{"formula": "PtZrTiS6", "case": "freestanding sheet, +1.5% equibiaxial in-plane strain", "xc": "r2SCAN meta-GGA", "VBM depth below vacuum [eV]": 6.6}
{"formula": "Bi2Se3", "case": "freestanding sheet", "xc": "r2SCAN meta-GGA", "VBM depth below vacuum [eV]": 6.2}
{"formula": "ScCl3", "case": "sheet", "xc": "HSEsol", "VBM depth below vacuum [eV]": 9.1}
{"formula": "SnSe2", "case": "sheet, +2% biaxial strain in its plane", "xc": "RPBE", "VBM depth below vacuum [eV]": 6.0}